First-principles data

rearranged form of amorphous Si3N4 with NH2 and NH, one impact of a neutral 5 eV O atom, incident along the normal, on a line that passes 1.12 Å from N 4.2 Å below the top and 0.41 Å from Si 5.2 Å below the top, slab at 0 K by r2SCAN molecular dynamics (remark: the total energy wasn't well conserved; one trajectory, not a mean; a learned potential made the glass) => maximum Si recoil energy in the slab 0.98 eV, maximum N recoil energy in the slab 1.49 eV, maximum H recoil energy in the slab 0.06 eV
amorphous InGaZnO4 with a surface OH density of 6.9 nm⁻², band of the Ga-O stretch of O bonded to Al, Ga and In (mixed with the Al-O stretch of O bonded to Al, Ga and In; skeletal bend at In bonded to five O; one mode per cell) at the reacting site after the step O-H* + AlMe3 → O-AlMe2* + CH4, 1.2 nm² supercell by rev-vdW-DF2 (remark: such values missed their lab check in r2SCAN+rVV10; one small patch, and a learned potential made the glass; the product may have lower forms) => harmonic wavenumber 743 1/cm
bare W(110), surface W atom (bonded to 10 W, and to 2 C and Ru of the adsorbate; 0.1 Å above the adsorbate-free surface's top heavy atom) beside intact adsorbed RuCp2, coverage 0.88 per nm² by PBEsol ΔSCF on r2SCAN+rVV10 geometries (remark: its lab check passed, but had no case like this; partly dissociated, with a bond stretched by over 18%) => ΔBE(W 4f7/2) vs. the substrate peak -0.01 eV
polar orthorhombic (Pca21) Hf0.25Zr0.75O2 with Ge on 3.12% of the cation sites, at zero stress, one Zr24Hf7GeO64 SQS realization, spatially uniform switching, roles of polar and spacer layers exchanged by PBEsol (remark: the same calculation in r2SCAN+rVV10 missed its lab check; another path to the same state is lower; real films switch at far lower fields) => intrinsic switching field from the maximum slope of the energy path, forward 14.0 MV/cm, ideal coercive field from the steepest point of the switching energy profile, backward 14.3 MV/cm
SiIOCH3 adsorbate on the Si-terminated (021) surface of ZrSi2 (axis setting c < a < b) by RPBE//rev-vdW-DF2 (remark: the same calculation in rev-vdW-DF2 missed its lab check) => formation energy relative to CH4(g), H2O(g), SiH4(g), HI(g) and H2(g) -0.40 eV
a single Nb adatom on θ-TaN(0001), with a full layer of NH in the places of the next N by RPBE (remark: the same calculation in r2SCAN+rVV10 missed its lab check on metal adatoms; the adatom is metastable, as it's lower once it enters or rearranges the surface; it has partly or wholly broken a bond of the surface; an idealized termination) => ΔE_ads from the free atom (negative = exothermic) -6.270 eV
Si:O (Fd-3m, 3.12 at.% substitutional, N_O = 1.5×10²¹ cm⁻³), host at its undoped r2SCAN lattice constants, regularly spaced neutral dopants with local mm2 symmetry, without spin-orbit effects by LAK on r2SCAN geometries (remark: not checked against measurements; the host is distorted throughout the cell) => doping-induced shift of the lowest sublevel of the split valence band edge -0.299 eV, lowest-sublevel spectral weight of the split valence band edge Ev 43 %, shift of the second-lowest VBM sublevel (doped − undoped) 0.144 eV, VBM spectral weight (second split component from the bottom) 29 %, doping-induced shift of the third-lowest level into which the valence band edge splits 1.171 eV, spectral weight of the third-lowest split valence-band-edge level 12 %
SiC (P63mc), 6H polytype, in tension along [2-1-10], other stresses relaxed by r2SCAN => transverse strain ε⊥ orthogonal to [0001] and the load under an applied tensile strain of 15% -3.3 %, transverse strain ε⊥ orthogonal to [0001] and the load under an applied tensile strain of 17.5% -3.8 %, transverse strain ε⊥ orthogonal to [0001] and the load under an applied tensile strain of 20% -4.4 %, transverse strain ε⊥ orthogonal to [0001] and the load under an applied tensile strain of 22.5% -5.0 %, transverse strain ε⊥ orthogonal to [0001] and the load under an applied tensile strain of 25% -5.7 %, transverse strain ε⊥ orthogonal to [0001] and the load under an applied tensile strain of 27.5% -6.5 %
conversion of adsorbed (CH3)3CNH2 to adsorbed CH3C(CH2)(CH3)NH2 plus adsorbed hydrogen on Ru(0001) covered beforehand by 1.3 DMPD per nm², 1.59 nm² cell, dmpd: 2,4-dimethylpentadienyl by harmonic transition-state theory on r2SCAN+rVV10//rev-vdW-DF2 (remark: the same calculation in rev-vdW-DF2 missed its lab check on clean surfaces' barriers; may be too fast, as any rise to the separated fragments isn't counted) => log10 k_fwd (s⁻¹) at 200 °C 7.2, log10 k_fwd (s⁻¹) at 300 °C 8.1, log10 k_fwd (s⁻¹) at 400 °C 8.7
ordered Hf0.5Zr0.5O2 (Pc), complex of tantalum substituting for hafnium and a hydrogen interstitial, spin magnetic moments of 1 and 0 μB in charge states -1 and -2, respectively, metastable in charge state -1 by HSE06 (remark: a lower electronic state was found; such barriers missed their lab check, and real ones can be far lower) => electron capture barrier Eb (classical, CCD, initial charge state q = -1) 0.02 eV, Marcus barrier for conduction-band electron capture by the -1 charge state 0.01 eV
amorphous 5:1:6 indium-gallium-zinc oxide, In atom (bonded to 6 O at 2.10 to 2.27 Å), no defects, quench #6 by LAK on r2SCAN geometries (remark: such values missed their lab check, which had only other elements; a learned potential made the glass) => ¹¹⁵In quadrupolar coupling constant C_Q -63 MHz
slab of GaN(0001) passivated with OH on ¾ of its uppermost Ga atoms and H2O on the remaining ¼, at an added HF coverage of 5.7 per nm², surface unit cell of 1.05 nm² by r2SCAN+rVV10 (remark: a rebuilt layer, which a real surface needn't reach; the polar slab has an unscreened field; the starting surface has a lower form) => change in vacuum level on surface modification, aligned to the potential in the slab interior 0.81 eV
zincblende Si0.5Ge0.5 (F-43m), cobalt interstitial, an ordered alloy, charge +1, spin 1, about Td symmetry, nucleus: Si with 4 Ge at 2.40 to 2.44 Å and 1 Co at 2.45 Å, 2.45 Å from the atom with the most spin, mean of 4 alike by PBEsol on HSE06 geometries (remark: the isotropic part lacks core polarization) => ²⁹Si isotropic hyperfine coupling constant -3.65 MHz, ²⁹Si anisotropic hyperfine parameter b (with A∥ = a + 2b) 1.70 MHz
Ge(111), with one H on each top Ge atom, ordered monolayer of the alkene C10H20 (Ge-H* + R-CH=CH2 → Ge-CH2CH2R*, R = octyl), 3.61 molecules per nm², 1 per cell by rev-vdW-DF2 (remark: this kind of calculation missed its lab check; such tilts were far too large) => angle between the chain axis and the surface normal 52 degrees
NbC (Fm-3m), vacancy-assisted zirconium migration, at a Nb lattice site with a paired Nb vacancy, rich limits bounded by the pure elements or by spontaneously forming vacancies, no competing compounds included by r2SCAN (remark: this method missed its lab check; diffusion in real samples may be far faster) => activation energy of diffusion with equilibrium vacancies, Nb-rich 8.10 eV, activation energy of diffusion with equilibrium vacancies, C-rich 8.04 eV
gas-phase protolysis Ni(CH2CHCH2)Cp + CH3SH → Ni(CH2CHCH2)(CH3S) + CpH by PW6B95-D3(BJ)//ωB97X-D3(BJ) (remark: the same calculation in ωB97M-V missed its lab check on transition metals' reaction enthalpies) => ΔH_rxn at 298 K 80.1 kJ/mol
Ir(111), with a quarter layer of O in fcc hollows (2×2), surface Ir atom (bonded to O and 9 Ir, and to Cl of the adsorbate; 1.0 Å below the adsorbate-free surface's top heavy atom) beside reacted MoCl5 (split into Cl4Mo (on Ir and O) and Cl (on Ir)), coverage 0.98 per nm² by r2SCAN ΔSCF on r2SCAN+rVV10 geometries (remark: its lab check passed, but had no case like this; other products may be lower) => Ir 4f7/2 core-level binding energy relative to EF (calibrated against one experimental peak) 60.91 eV, ΔBE(Ir 4f7/2) vs. the substrate peak 0.11 eV, Ir 4f7/2 BE shift from the substrate line (initial-state part only) 0.03 eV, final-state contribution to the Ir 4f7/2 core-level shift relative to the substrate peak 0.08 eV
hydroxylated α-Al2O3(0001) surface (15.3 bridging OH nm⁻²), reaction O-AlMe2* + N2O → O-AlMe(OMe)* + N2 (oxidant's insertion; following O-H* + AlMe3 → O-AlMe2* + CH4; the grafted Al is bonded to one O and one OH of the surface), surface cell area 1.37 nm² by r2SCAN+rVV10 (remark: not checked against measurements) => adsorption energy prior to reaction, negative for binding -0.35 eV, reaction energy ΔE, separated reactants → separated products -3.21 eV, energy change from the separated reactants to the separated products, at the energetically preferred site found -3.45 eV, reaction energy from separated reactants to adsorbed products, before desorption -3.39 eV, desorption energy of the gaseous product 0.19 eV
cubic diamond (C), complex of substitutional magnesium and substitutional tin, charge +2, spin 1, about C3v symmetry, nucleus: Mg with 9 C at 1.82 to 2.05 Å and 1 Sn at 2.25 Å, part of the defect, 3.73 Å from the atom with the most spin by HSE06 (remark: probably depends on the cell's size; the isotropic part lacks core polarization) => isotropic HFCC of magnesium-25 1.68 MHz, anisotropic ²⁵Mg hyperfine coupling constant b (A∥ = a + 2b) 0.56 MHz
t-Hf0.75Zr0.25O2:Ga (P42/nmc) with 12.5% Ga on the cation sublattice and 3.12% charge-compensating V_O on the O sublattice, unstressed, disorder represented by a single Hf21Zr7Ga4O62 quasirandom cell by r2SCAN+rVV10 (remark: not checked against measurements; the tetragonal cell is distorted, and is tetragonal only on average) => minimum pseudocubic lattice parameter 5.033 angstrom, intermediate-length cell edge in the pseudocubic setting 5.077 angstrom, largest of the three pseudocubic cell lengths 5.120 angstrom
amorphous In-Ga-Zn oxide (In:Ga:Zn = 2:1:3), Zn atom (bonded to 4 O; 3.07 Å from the defect) at an O vacancy (charge 0; the missing O was bonded to 1 Ga and 2 Zn; nearest metals Ga at 1.4 Å, Zn at 1.5 Å, Zn at 2.1 Å, Zn at 3.1 Å and In at 3.5 Å) by HSE06 on r2SCAN geometries (remark: such values missed their lab check; a learned potential made the glass) => ⁶⁷Zn quadrupolar coupling constant C_Q 31.4 MHz
bare CoSi2(111), ending in a Si-Co-Si trilayer, surface Co atom (bonded to 7 Si, and to Br of the adsorbate; 0.5 Å below the adsorbate-free surface's top heavy atom; one of 2 alike) beside intact adsorbed TiBr4, coverage 0.91 per nm² by r2SCAN ΔSCF on r2SCAN+rVV10 geometries (remark: its lab check passed, but had no case like this; partly dissociated, with a bond stretched by over 18%; its calibration, in a metal, may not carry over; at best metastable, as a reacted form is lower) => Co 2p3/2 core-level binding energy relative to EF (calibrated against one experimental peak) 778.22 eV
monoclinic HfO2 (P2_1/c), lanthanum substituting for hafnium, charge +2, spin 3/2, about C1 symmetry, nucleus: Hf with 7 O at 2.00 to 2.31 Å, 7.45 Å from the atom with the most spin by r2SCAN on HSE06 geometries (remark: a lower, rearranged state exists) => atomic spin population (Voronoi partitioning) -0.012 electrons
an extra B atom in amorphous Ta75Si25, relaxed from the largest voids, mean over sites by RPBE on r2SCAN geometries (remark: not checked against measurements; a learned potential made the glass) => solution energy referenced to bulk B -0.63 eV